Computed values

formula & symmetry & case & functional & remark & energy of formation [eV] \\
\hline
monoclinic MgZn$_{2}$O$_{3}$ & Cm, no. 8 & neutral zinc antisite on the magnesium site (site 2 of 2), 36-atom cell, μ$_{i}$ = μ$_{i}$(pure element) & r2SCAN+rVV10 & - & 2.46 \\
trigonal TaW$_{3}$Se$_{4}$Te$_{4}$ & P3m1, no. 156 & neutral selenium monovacancy (site 3 of 4), 36-atom cell, μ$_{i}$ = μ$_{i}$(pure element) & r2SCAN+rVV10 & - & 3.46 \\
monoclinic WNbSi$_{4}$ & C2/m, no. 12 & neutral tungsten antisite on the niobium site, 36-atom cell, μ$_{i}$ = μ$_{i}$(pure element) & SevenNet-l3i5 (machine-learned potential) & - & 0.65 \\
orthorhombic Mg$_{5}$ZnO$_{6}$ & Cmmm, no. 65 & neutral magnesium monovacancy (site 3 of 3), 24-atom cell, μ$_{i}$ = μ$_{i}$(pure element) & LAK & doubtful: it includes the strain energy of another functional's geometry & 8.15 \\
TaWSe$_{4}$ & - & neutral selenium monovacancy (next to 1 Ta and 2 W) in a sheet, 36-atom cell, μ$_{i}$ = μ$_{i}$(pure element) & vdW-DF & doubtful: it includes the strain energy of another functional's geometry & 2.26 \\
monoclinic GaTe & C2/m, no. 12 & neutral gallium antisite on the tellurium site (site 2 of 3), Ga-rich limit, 36-atom supercell & PBE+D3 & doubtful: it includes the strain energy of another functional's geometry & 1.04 \\
hexagonal RbAlSiO$_{4}$ & P6$_{3}$, no. 173 & neutral silicon monovacancy, 42-atom cell, μ$_{i}$ = μ$_{i}$(pure element) & PET-OMat-S (machine-learned potential) & - & 15.68 \\
monoclinic CdZn$_{2}$STe$_{2}$ & Cm, no. 8 & neutral tellurium monovacancy (next to 2 Cd and 2 Zn), 36-atom cell, μ$_{i}$ = μ$_{i}$(pure element) & PET-OMat-S (machine-learned potential) & - & 1.97 \\
Bi$_{3}$SbTe$_{6}$ & - & neutral tellurium monovacancy (site 4 of 6) in a sheet, 20-atom cell, μ$_{i}$ = μ$_{i}$(pure element) & PET-MAD-S 1.6+D3(BJ) (machine-learned potential) & - & 2.09 \\
monoclinic GaAl$_{3}$P$_{2}$As$_{2}$ & Pm, no. 6 & neutral arsenic antisite on the phosphorus site (next to 3 Al and 1 Ga), 32-atom cell, μ$_{i}$ = μ$_{i}$(pure element) & PBE & - & 0.26 \\
monoclinic ZrSSe & C2/m, no. 12 & neutral native zirconium interstitial, 36-atom cell, μ$_{i}$ = μ$_{i}$(pure element) & PET-MAD-S 1.6+D3(BJ) (machine-learned potential) & - & -2.60 \\
orthorhombic TaTi$_{3}$Si$_{4}$ & Pmmm, no. 47 & neutral titanium monovacancy (site 3 of 3), 32-atom cell, μ$_{i}$ = μ$_{i}$(pure element) & PBEsol & - & 1.86 \\